Relaxed structures from a DFT study of the etch step *Ga + *OH + HF(g) + HF(g) → *Ga-F + HF(g) + H2O(g) (HF turning OH into H2O, with a second HF as the proton's relay) on GaN(0001), with OH on three in four of the top Ga atoms and H2O on the rest

They can include metastable forms and reference structures, such as a clean host or a free molecule. Learned potentials proposed many of the starting structures, and made any amorphous part.

A slab (F2Ga48H26N48O12), relaxed in r2SCAN+rVV10 with the first 57 atoms held:
136
Lattice="11.0056 0 0 -5.5028 9.5311 0 0 0 25" pbc="T T F"
H 1.828 0.011 6
H -0.904 1.588 6.001
H 1.827 3.166 6.001
H 7.331 3.188 6
H 4.599 4.765 6.001
H 7.33 6.343 6
H 1.828 6.365 6.001
H -0.904 7.942 6.001
H 1.828 9.52 6.001
N 7.339 0.003 7.021
N 4.586 1.588 6.954
N 10.085 1.588 7.021
N 1.836 3.18 7.021
N 7.339 3.174 7.02
N -0.917 4.766 6.954
N 4.582 4.765 7.021
N -3.667 6.357 7.02
N 1.836 6.351 7.021
N -0.921 7.942 7.021
N 4.586 7.943 6.954
N -3.667 9.528 7.02
Ga 3.708 0.068 7.604
Ga 0.917 1.588 7.64
Ga 6.341 1.589 7.604
Ga 3.708 3.109 7.604
Ga -1.795 3.245 7.604
Ga 0.839 4.766 7.604
Ga 6.42 4.765 7.64
Ga -1.795 6.286 7.604
Ga 3.708 6.422 7.604
Ga 0.917 7.943 7.641
Ga 6.342 7.943 7.604
Ga 3.708 9.463 7.604
N 3.668 0 9.56
N 9.171 0 9.56
N 0.917 1.589 9.56
N 6.42 1.589 9.56
N -1.834 3.177 9.56
N 3.668 3.177 9.56
N 0.917 4.766 9.56
N 6.42 4.766 9.56
N -1.834 6.354 9.56
N 3.668 6.354 9.56
N -4.586 7.943 9.56
N 0.917 7.943 9.56
Ga 1.834 0 10.198
Ga 7.337 0 10.198
Ga -0.917 1.589 10.198
Ga 4.586 1.589 10.198
Ga 1.834 3.177 10.198
Ga 7.337 3.177 10.198
Ga -0.917 4.766 10.198
Ga 4.586 4.766 10.198
Ga -3.669 6.354 10.198
Ga 1.834 6.354 10.198
Ga -0.917 7.943 10.198
Ga 4.586 7.943 10.198
N -0.916 1.607 12.137
N 4.584 1.592 12.142
N 1.835 3.178 12.142
N 7.335 3.166 12.145
N 4.589 4.773 12.138
N -3.657 6.345 12.141
N 1.828 6.348 12.143
N -0.912 7.938 12.149
N 4.584 7.952 12.133
N -3.668 9.527 12.124
N 1.83 9.521 12.139
N -0.925 4.772 12.163
Ga 9.172 0.019 12.771
Ga 0.92 1.578 12.774
Ga 6.416 1.572 12.797
Ga 3.672 3.182 12.777
Ga 9.164 3.183 12.812
Ga 0.911 4.762 12.798
Ga 6.426 4.76 12.779
Ga -1.833 6.364 12.83
Ga 3.665 6.367 12.769
Ga -4.581 7.936 12.765
Ga 0.92 7.934 12.81
Ga -1.837 9.53 12.782
N 3.659 0.002 14.708
N 9.188 0.035 14.702
N 6.407 1.547 14.744
N 0.935 1.57 14.695
N 3.675 3.202 14.736
N 6.421 4.749 14.709
N 3.677 6.385 14.713
N 6.424 7.926 14.69
N 9.144 3.186 14.779
N 0.91 4.747 14.758
N -1.836 6.373 14.813
N 0.932 7.917 14.752
Ga 1.837 3.153 15.306
Ga 4.597 4.791 15.297
Ga 4.604 7.976 15.276
Ga -0.89 1.603 15.378
Ga 4.565 1.579 15.365
Ga 7.297 3.149 15.372
Ga -0.925 4.765 15.405
Ga 1.852 6.337 15.4
Ga 7.312 6.345 15.394
Ga -0.9 7.984 15.416
Ga -3.666 9.509 15.366
Ga 1.862 9.506 15.389
O -0.454 1.735 17.147
O 4.39 1.725 17.197
O 1.924 2.842 17.217
O 7.058 3.106 17.21
O 4.639 5.023 17.202
O 2.217 6.105 17.187
O 6.845 6.268 17.165
O 4.624 8.232 17.194
O -0.738 8.433 17.184
O -3.88 9.397 17.189
O 2.276 9.386 17.177
O -0.807 4.861 17.265
H 1.106 2.284 17.426
H 2.77 2.34 17.421
H 5.506 5.544 17.405
H 3.781 8.749 17.412
H 5.457 8.729 17.435
H 4.47 0.816 17.543
H 6.248 2.636 17.476
H 3.806 5.517 17.45
H -3.193 8.851 17.591
H -1.083 4.051 17.743
H 1.498 5.68 17.67
H 1.551 8.991 17.679
H 9.854 1.965 17.787
H -3.45 6.292 17.829
H -1.053 7.774 17.828
H -1.394 5.756 18.001
H 8.011 3.048 18.093
F -1.888 6.488 18.589
F 8.864 3.03 18.712

A slab (F2Ga48H26N48O12), relaxed in r2SCAN+rVV10 with the first 57 atoms held:
136
Lattice="11.0056 0 0 -5.5028 9.5311 0 0 0 25" pbc="T T F"
H 1.828 0.011 6
H -0.904 1.588 6.001
H 1.827 3.166 6.001
H 7.331 3.188 6
H 4.599 4.765 6.001
H 7.33 6.343 6
H 1.828 6.365 6.001
H -0.904 7.942 6.001
H 1.828 9.52 6.001
N 7.339 0.003 7.021
N 4.586 1.588 6.954
N 10.085 1.588 7.021
N 1.836 3.18 7.021
N 7.339 3.174 7.02
N -0.917 4.766 6.954
N 4.582 4.765 7.021
N -3.667 6.357 7.02
N 1.836 6.351 7.021
N -0.921 7.942 7.021
N 4.586 7.943 6.954
N -3.667 9.528 7.02
Ga 3.708 0.068 7.604
Ga 0.917 1.588 7.64
Ga 6.341 1.589 7.604
Ga 3.708 3.109 7.604
Ga -1.795 3.245 7.604
Ga 0.839 4.766 7.604
Ga 6.42 4.765 7.64
Ga -1.795 6.286 7.604
Ga 3.708 6.422 7.604
Ga 0.917 7.943 7.641
Ga 6.342 7.943 7.604
Ga 3.708 9.463 7.604
N 3.668 0 9.56
N 9.171 0 9.56
N 0.917 1.589 9.56
N 6.42 1.589 9.56
N -1.834 3.177 9.56
N 3.668 3.177 9.56
N 0.917 4.766 9.56
N 6.42 4.766 9.56
N -1.834 6.354 9.56
N 3.668 6.354 9.56
N -4.586 7.943 9.56
N 0.917 7.943 9.56
Ga 1.834 0 10.198
Ga 7.337 0 10.198
Ga -0.917 1.589 10.198
Ga 4.586 1.589 10.198
Ga 1.834 3.177 10.198
Ga 7.337 3.177 10.198
Ga -0.917 4.766 10.198
Ga 4.586 4.766 10.198
Ga -3.669 6.354 10.198
Ga 1.834 6.354 10.198
Ga -0.917 7.943 10.198
Ga 4.586 7.943 10.198
N 1.833 0 12.127
N -0.916 1.603 12.132
N 4.587 1.59 12.145
N 1.837 3.175 12.139
N 7.331 3.164 12.141
N 4.588 4.773 12.137
N -3.657 6.345 12.137
N 1.826 6.358 12.146
N 4.587 7.952 12.132
N 1.828 9.517 12.147
N -0.921 4.77 12.155
N -0.911 7.939 12.154
Ga 3.664 -0.001 12.784
Ga 9.172 0.017 12.772
Ga 0.916 1.582 12.778
Ga 6.419 1.571 12.803
Ga 3.674 3.181 12.776
Ga 9.162 3.18 12.796
Ga 0.917 4.763 12.787
Ga 6.427 4.761 12.777
Ga -1.832 6.359 12.822
Ga 3.664 6.369 12.767
Ga -4.578 7.936 12.764
Ga 0.914 7.938 12.838
N 3.651 0.008 14.71
N 9.187 0.029 14.703
N 0.92 1.582 14.706
N 3.679 3.203 14.735
N 9.142 3.182 14.746
N 0.923 4.749 14.736
N 6.423 4.753 14.706
N 3.677 6.387 14.708
N -4.573 7.927 14.69
N 6.412 1.554 14.758
N -1.835 6.358 14.796
N 0.918 7.926 14.805
Ga 1.839 3.16 15.308
Ga 4.599 4.797 15.289
Ga 4.611 7.972 15.27
Ga -0.906 1.605 15.382
Ga 4.568 1.579 15.357
Ga 7.312 3.164 15.37
Ga -0.918 4.756 15.366
Ga 1.855 6.331 15.41
Ga 7.322 6.347 15.394
Ga -0.936 7.975 15.434
Ga -3.676 9.519 15.369
Ga 1.863 9.521 15.422
O 4.368 1.722 17.195
O -0.566 1.934 17.16
O 2.016 2.826 17.216
O 7.109 3.132 17.218
O -0.733 4.696 17.214
O 4.711 5.015 17.192
O 2.273 6.021 17.167
O 6.874 6.3 17.173
O 4.648 8.214 17.182
O -1.181 8.361 17.201
O 2.323 9.321 17.188
O -3.956 9.451 17.187
H 2.91 2.348 17.37
H 5.58 5.568 17.374
H 3.794 8.727 17.402
H 5.494 8.708 17.413
H 1.277 2.226 17.483
H 6.189 2.935 17.46
H -0.687 3.748 17.462
H 3.869 5.482 17.462
H 4.406 0.821 17.566
H -3.235 8.928 17.571
H 1.543 5.679 17.695
H 7.609 0.46 17.849
H 9.741 1.747 17.814
H -3.411 6.179 17.819
H -1.184 7.626 17.834
H -1.395 5.454 18.087
H 7.844 2.517 18.181
F -1.892 6.141 18.68
F 8.359 1.943 18.856

A slab (F2Ga48H26N48O12), relaxed in r2SCAN+rVV10 with the first 57 atoms held:
136
Lattice="11.0056 0 0 -5.5028 9.5311 0 0 0 25" pbc="T T F"
H 1.828 0.011 6
H -0.904 1.588 6.001
H 1.827 3.166 6.001
H 7.331 3.188 6
H 4.599 4.765 6.001
H 7.33 6.343 6
H 1.828 6.365 6.001
H -0.904 7.942 6.001
H 1.828 9.52 6.001
N 7.339 0.003 7.021
N 4.586 1.588 6.954
N 10.085 1.588 7.021
N 1.836 3.18 7.021
N 7.339 3.174 7.02
N -0.917 4.766 6.954
N 4.582 4.765 7.021
N -3.667 6.357 7.02
N 1.836 6.351 7.021
N -0.921 7.942 7.021
N 4.586 7.943 6.954
N -3.667 9.528 7.02
Ga 3.708 0.068 7.604
Ga 0.917 1.588 7.64
Ga 6.341 1.589 7.604
Ga 3.708 3.109 7.604
Ga -1.795 3.245 7.604
Ga 0.839 4.766 7.604
Ga 6.42 4.765 7.64
Ga -1.795 6.286 7.604
Ga 3.708 6.422 7.604
Ga 0.917 7.943 7.641
Ga 6.342 7.943 7.604
Ga 3.708 9.463 7.604
N 3.668 0 9.56
N 9.171 0 9.56
N 0.917 1.589 9.56
N 6.42 1.589 9.56
N -1.834 3.177 9.56
N 3.668 3.177 9.56
N 0.917 4.766 9.56
N 6.42 4.766 9.56
N -1.834 6.354 9.56
N 3.668 6.354 9.56
N -4.586 7.943 9.56
N 0.917 7.943 9.56
Ga 1.834 0 10.198
Ga 7.337 0 10.198
Ga -0.917 1.589 10.198
Ga 4.586 1.589 10.198
Ga 1.834 3.177 10.198
Ga 7.337 3.177 10.198
Ga -0.917 4.766 10.198
Ga 4.586 4.766 10.198
Ga -3.669 6.354 10.198
Ga 1.834 6.354 10.198
Ga -0.917 7.943 10.198
Ga 4.586 7.943 10.198
N -0.915 1.609 12.139
N 4.584 1.584 12.144
N 1.835 3.181 12.14
N 7.337 3.163 12.149
N 4.593 4.771 12.133
N -3.655 6.344 12.139
N 1.826 6.35 12.137
N -0.914 7.94 12.15
N 4.583 7.953 12.133
N -3.671 9.528 12.125
N 1.835 9.523 12.141
N -0.929 4.772 12.164
Ga 9.175 0.021 12.777
Ga 0.921 1.581 12.772
Ga 6.415 1.569 12.801
Ga 3.677 3.18 12.767
Ga 9.165 3.183 12.821
Ga 0.907 4.766 12.794
Ga 6.429 4.759 12.779
Ga -1.832 6.366 12.835
Ga 3.662 6.363 12.759
Ga -4.581 7.934 12.762
Ga 0.92 7.937 12.806
Ga -1.844 9.526 12.792
N 9.2 0.04 14.716
N 0.94 1.586 14.695
N 3.684 3.199 14.719
N 6.424 4.745 14.709
N 3.67 6.373 14.696
N 0.937 7.924 14.74
N 6.422 7.918 14.684
N -1.866 9.526 14.725
N 6.403 1.541 14.753
N 9.147 3.186 14.796
N 0.905 4.756 14.751
N -1.834 6.38 14.815
Ga 1.848 3.172 15.277
Ga 4.597 4.789 15.287
Ga 4.599 7.957 15.259
Ga -0.875 1.61 15.389
Ga 4.556 1.572 15.36
Ga 7.294 3.146 15.375
Ga -0.925 4.775 15.421
Ga 1.849 6.344 15.395
Ga 7.314 6.343 15.397
Ga -0.891 7.987 15.427
Ga -3.692 9.502 15.381
Ga 1.868 9.502 15.396
O 4.329 1.727 17.194
O -0.397 1.766 17.171
O 2.035 2.962 17.198
O 7.06 3.078 17.216
O 4.617 4.992 17.195
O 2.217 6.12 17.178
O 6.837 6.209 17.155
O 4.546 8.077 17.183
O -0.591 8.434 17.173
O -4.028 9.331 17.182
O 2.279 9.351 17.184
O -0.806 4.9 17.273
H 2.877 2.407 17.386
H 3.784 5.495 17.436
H 5.48 5.51 17.408
H 5.413 8.496 17.443
H 3.721 8.632 17.406
H 0.941 0.567 17.453
H 4.396 0.816 17.541
H 1.2 2.514 17.49
H 6.253 2.614 17.494
H 1.478 5.736 17.667
H 1.534 8.948 17.653
H -1.098 2.01 17.808
H -1.13 4.116 17.762
H -3.508 6.445 17.828
H -1.098 7.918 17.824
H -1.414 5.861 18.023
H 8.006 3.033 18.068
F -1.897 6.573 18.588
F 8.884 3.023 18.68

A slab (FGa48H23N48O11), relaxed in r2SCAN+rVV10 with the first 57 atoms held:
131
Lattice="11.0056 0 0 -5.5028 9.5311 0 0 0 25" pbc="T T F"
H 1.828 0.011 6
H -0.904 1.588 6.001
H 1.827 3.166 6.001
H 7.331 3.188 6
H 4.599 4.765 6.001
H 7.33 6.343 6
H 1.828 6.365 6.001
H -0.904 7.942 6.001
H 1.828 9.52 6.001
N 7.339 0.003 7.021
N 4.586 1.588 6.954
N 10.085 1.588 7.021
N 1.836 3.18 7.021
N 7.339 3.174 7.02
N -0.917 4.766 6.954
N 4.582 4.765 7.021
N -3.667 6.357 7.02
N 1.836 6.351 7.021
N -0.921 7.942 7.021
N 4.586 7.943 6.954
N -3.667 9.528 7.02
Ga 3.708 0.068 7.604
Ga 0.917 1.588 7.64
Ga 6.341 1.589 7.604
Ga 3.708 3.109 7.604
Ga -1.795 3.245 7.604
Ga 0.839 4.766 7.604
Ga 6.42 4.765 7.64
Ga -1.795 6.286 7.604
Ga 3.708 6.422 7.604
Ga 0.917 7.943 7.641
Ga 6.342 7.943 7.604
Ga 3.708 9.463 7.604
N 3.668 0 9.56
N 9.171 0 9.56
N 0.917 1.589 9.56
N 6.42 1.589 9.56
N -1.834 3.177 9.56
N 3.668 3.177 9.56
N 0.917 4.766 9.56
N 6.42 4.766 9.56
N -1.834 6.354 9.56
N 3.668 6.354 9.56
N -4.586 7.943 9.56
N 0.917 7.943 9.56
Ga 1.834 0 10.198
Ga 7.337 0 10.198
Ga -0.917 1.589 10.198
Ga 4.586 1.589 10.198
Ga 1.834 3.177 10.198
Ga 7.337 3.177 10.198
Ga -0.917 4.766 10.198
Ga 4.586 4.766 10.198
Ga -3.669 6.354 10.198
Ga 1.834 6.354 10.198
Ga -0.917 7.943 10.198
Ga 4.586 7.943 10.198
N -0.914 1.604 12.131
N 4.584 1.591 12.146
N 1.836 3.174 12.142
N 7.334 3.163 12.142
N -0.917 4.772 12.147
N 4.588 4.771 12.142
N 7.34 6.342 12.134
N 1.827 6.359 12.148
N -0.907 7.943 12.149
N 4.586 7.953 12.134
N -3.669 9.524 12.129
N 1.826 9.522 12.149
Ga 9.17 0.021 12.771
Ga 0.918 1.576 12.777
Ga 6.414 1.576 12.812
Ga -1.838 3.185 12.793
Ga 3.672 3.179 12.783
Ga 0.916 4.764 12.787
Ga 6.429 4.753 12.782
Ga -1.836 6.362 12.797
Ga 3.666 6.369 12.767
Ga 0.917 7.941 12.837
Ga 6.425 7.932 12.769
Ga -1.837 9.53 12.789
N 3.654 0.001 14.717
N 9.186 0.042 14.699
N 0.928 1.569 14.704
N -1.843 3.198 14.738
N 3.672 3.202 14.747
N 6.426 4.739 14.718
N 0.922 4.752 14.742
N -1.846 6.366 14.743
N 3.679 6.389 14.711
N 6.425 7.916 14.703
N 6.4 1.564 14.765
N 0.925 7.929 14.809
Ga 1.83 3.157 15.306
Ga -0.921 4.782 15.349
Ga 4.601 4.794 15.282
Ga 4.598 7.985 15.269
Ga 7.362 0.001 15.423
Ga -0.9 1.624 15.375
Ga 4.56 1.579 15.388
Ga 7.335 3.154 15.395
Ga 1.856 6.331 15.405
Ga 7.33 6.34 15.379
Ga -0.938 7.959 15.413
Ga -3.672 9.511 15.37
F -0.796 5.048 17.131
O 4.247 1.678 17.203
O -0.587 1.889 17.17
O 1.881 2.879 17.222
O 7.493 3.037 17.219
O 4.687 5.052 17.196
O 2.273 6.066 17.178
O 7.002 6.241 17.201
O -1.209 8.235 17.201
O 4.648 8.269 17.185
O -3.98 9.398 17.186
O 2.255 9.486 17.219
H 2.701 2.32 17.417
H 1.031 2.388 17.442
H 3.831 5.523 17.443
H 5.529 5.596 17.385
H 3.835 8.814 17.418
H 5.517 8.764 17.383
H 4.323 0.784 17.576
H 7.699 0.851 17.581
H -1.289 2.42 17.572
H 7.625 5.635 17.626
H -3.31 8.805 17.562
H 6.634 2.991 17.659
H 1.555 5.673 17.687
H -0.909 7.501 17.748

A slab (FGa48H23N48O11), relaxed in r2SCAN+rVV10 with the first 57 atoms held:
131
Lattice="11.0056 0 0 -5.5028 9.5311 0 0 0 25" pbc="T T F"
H 1.828 0.011 6
H -0.904 1.588 6.001
H 1.827 3.166 6.001
H 7.331 3.188 6
H 4.599 4.765 6.001
H 7.33 6.343 6
H 1.828 6.365 6.001
H -0.904 7.942 6.001
H 1.828 9.52 6.001
N 7.339 0.003 7.021
N 4.586 1.588 6.954
N 10.085 1.588 7.021
N 1.836 3.18 7.021
N 7.339 3.174 7.02
N -0.917 4.766 6.954
N 4.582 4.765 7.021
N -3.667 6.357 7.02
N 1.836 6.351 7.021
N -0.921 7.942 7.021
N 4.586 7.943 6.954
N -3.667 9.528 7.02
Ga 3.708 0.068 7.604
Ga 0.917 1.588 7.64
Ga 6.341 1.589 7.604
Ga 3.708 3.109 7.604
Ga -1.795 3.245 7.604
Ga 0.839 4.766 7.604
Ga 6.42 4.765 7.64
Ga -1.795 6.286 7.604
Ga 3.708 6.422 7.604
Ga 0.917 7.943 7.641
Ga 6.342 7.943 7.604
Ga 3.708 9.463 7.604
N 3.668 0 9.56
N 9.171 0 9.56
N 0.917 1.589 9.56
N 6.42 1.589 9.56
N -1.834 3.177 9.56
N 3.668 3.177 9.56
N 0.917 4.766 9.56
N 6.42 4.766 9.56
N -1.834 6.354 9.56
N 3.668 6.354 9.56
N -4.586 7.943 9.56
N 0.917 7.943 9.56
Ga 1.834 0 10.198
Ga 7.337 0 10.198
Ga -0.917 1.589 10.198
Ga 4.586 1.589 10.198
Ga 1.834 3.177 10.198
Ga 7.337 3.177 10.198
Ga -0.917 4.766 10.198
Ga 4.586 4.766 10.198
Ga -3.669 6.354 10.198
Ga 1.834 6.354 10.198
Ga -0.917 7.943 10.198
Ga 4.586 7.943 10.198
N -0.914 1.602 12.132
N 4.584 1.592 12.146
N 7.335 3.163 12.14
N 4.589 4.768 12.14
N 7.339 6.34 12.132
N 1.825 6.357 12.149
N -0.91 7.944 12.144
N 4.586 7.954 12.133
N -3.669 9.526 12.13
N 1.828 9.523 12.146
N 1.834 3.18 12.151
N -0.912 4.77 12.152
Ga 3.666 -0.001 12.786
Ga 9.171 0.02 12.774
Ga 0.917 1.578 12.778
Ga 6.414 1.576 12.808
Ga -1.838 3.183 12.794
Ga 3.671 3.18 12.786
Ga 0.917 4.77 12.811
Ga 6.429 4.751 12.783
Ga -1.836 6.361 12.792
Ga 3.667 6.367 12.76
Ga -4.58 7.93 12.767
Ga 0.915 7.943 12.827
N 3.654 0.003 14.716
N 9.185 0.038 14.707
N 0.927 1.571 14.707
N 9.16 3.193 14.734
N 6.426 4.735 14.719
N -1.847 6.366 14.73
N 3.678 6.383 14.696
N 6.428 7.914 14.699
N 6.402 1.561 14.758
N 3.673 3.202 14.753
N 0.926 4.768 14.79
N 0.914 7.939 14.787
Ga 1.831 3.156 15.318
Ga 4.601 4.798 15.282
Ga 4.599 7.976 15.268
Ga -0.902 1.624 15.379
Ga 4.566 1.578 15.385
Ga 7.334 3.15 15.401
Ga -0.936 4.781 15.363
Ga 7.334 6.336 15.377
Ga 1.857 6.368 15.419
Ga -0.943 7.955 15.402
Ga -3.67 9.51 15.359
Ga 1.855 9.53 15.412
F -1.057 4.987 17.143
O 4.28 1.669 17.206
O -0.592 1.873 17.176
O 1.899 2.873 17.227
O 7.44 2.982 17.221
O 4.653 5.115 17.193
O 7.006 6.22 17.197
O 2.275 6.315 17.209
O -1.201 8.181 17.2
O 4.746 8.278 17.177
O -3.948 9.381 17.185
O 2.212 9.377 17.218
H 5.652 8.759 17.347
H 2.715 2.318 17.43
H 5.529 5.612 17.376
H 3.841 5.661 17.429
H 3.97 8.837 17.438
H 1.051 2.392 17.464
H -3.263 8.794 17.547
H 7.613 0.71 17.642
H 4.354 0.777 17.584
H -1.28 2.425 17.575
H 6.566 2.903 17.627
H 7.641 5.615 17.607
H 2.048 7.137 17.664
H -1.001 7.382 17.703

A slab (FGa48H23N48O11), relaxed in r2SCAN+rVV10 with the first 57 atoms held:
131
Lattice="11.0056 0 0 -5.5028 9.5311 0 0 0 25" pbc="T T F"
H 1.828 0.011 6
H -0.904 1.588 6.001
H 1.827 3.166 6.001
H 7.331 3.188 6
H 4.599 4.765 6.001
H 7.33 6.343 6
H 1.828 6.365 6.001
H -0.904 7.942 6.001
H 1.828 9.52 6.001
N 7.339 0.003 7.021
N 4.586 1.588 6.954
N 10.085 1.588 7.021
N 1.836 3.18 7.021
N 7.339 3.174 7.02
N -0.917 4.766 6.954
N 4.582 4.765 7.021
N -3.667 6.357 7.02
N 1.836 6.351 7.021
N -0.921 7.942 7.021
N 4.586 7.943 6.954
N -3.667 9.528 7.02
Ga 3.708 0.068 7.604
Ga 0.917 1.588 7.64
Ga 6.341 1.589 7.604
Ga 3.708 3.109 7.604
Ga -1.795 3.245 7.604
Ga 0.839 4.766 7.604
Ga 6.42 4.765 7.64
Ga -1.795 6.286 7.604
Ga 3.708 6.422 7.604
Ga 0.917 7.943 7.641
Ga 6.342 7.943 7.604
Ga 3.708 9.463 7.604
N 3.668 0 9.56
N 9.171 0 9.56
N 0.917 1.589 9.56
N 6.42 1.589 9.56
N -1.834 3.177 9.56
N 3.668 3.177 9.56
N 0.917 4.766 9.56
N 6.42 4.766 9.56
N -1.834 6.354 9.56
N 3.668 6.354 9.56
N -4.586 7.943 9.56
N 0.917 7.943 9.56
Ga 1.834 0 10.198
Ga 7.337 0 10.198
Ga -0.917 1.589 10.198
Ga 4.586 1.589 10.198
Ga 1.834 3.177 10.198
Ga 7.337 3.177 10.198
Ga -0.917 4.766 10.198
Ga 4.586 4.766 10.198
Ga -3.669 6.354 10.198
Ga 1.834 6.354 10.198
Ga -0.917 7.943 10.198
Ga 4.586 7.943 10.198
N -0.913 1.602 12.132
N 1.837 3.171 12.142
N 7.335 3.162 12.143
N -0.916 4.775 12.144
N 4.586 4.77 12.141
N 7.338 6.342 12.133
N 1.829 6.357 12.141
N -0.912 7.942 12.145
N 4.585 7.956 12.137
N -3.667 9.524 12.131
N 4.588 1.59 12.152
N 1.825 9.526 12.151
Ga 9.168 0.023 12.777
Ga 0.918 1.574 12.778
Ga 6.416 1.58 12.825
Ga -1.834 3.188 12.79
Ga 3.673 3.178 12.786
Ga 0.918 4.763 12.782
Ga 6.427 4.753 12.781
Ga -1.839 6.361 12.798
Ga 3.665 6.369 12.767
Ga -4.58 7.931 12.771
Ga 0.915 7.938 12.819
Ga -1.836 9.529 12.792
N 9.181 0.047 14.714
N 0.931 1.564 14.707
N -1.834 3.204 14.728
N 6.42 4.736 14.71
N 0.927 4.751 14.732
N -1.854 6.363 14.746
N 3.675 6.389 14.711
N 6.423 7.916 14.704
N -1.844 9.527 14.724
N 6.408 1.565 14.794
N 3.673 3.199 14.751
N 0.917 7.919 14.771
Ga 1.829 3.156 15.302
Ga 4.599 4.793 15.286
Ga 4.596 7.984 15.272
Ga -0.898 1.631 15.374
Ga 4.558 1.578 15.401
Ga 7.345 3.162 15.402
Ga -0.915 4.784 15.35
Ga 1.848 6.335 15.395
Ga 7.317 6.333 15.385
Ga -0.934 7.947 15.401
Ga -3.669 9.507 15.373
Ga 1.856 9.507 15.408
F -0.709 5.093 17.119
O 4.209 1.662 17.209
O -0.6 1.883 17.17
O 1.844 2.894 17.222
O 7.575 3.285 17.211
O 4.632 5.08 17.197
O 2.21 6.112 17.19
O 7.006 6.215 17.205
O -1.023 8.19 17.216
O 4.666 8.244 17.19
O -3.972 9.379 17.192
O 2.242 9.364 17.202
H 2.65 2.326 17.431
H 0.978 2.419 17.436
H 3.772 5.553 17.428
H 5.463 5.631 17.39
H 3.838 8.757 17.432
H 5.525 8.755 17.388
H 7.45 5.413 17.533
H 4.277 0.773 17.591
H -1.349 2.347 17.572
H 1.497 5.639 17.638
H -3.332 8.765 17.58
H 6.911 2.8 17.713
H -0.979 7.345 17.68
H 1.564 8.876 17.685
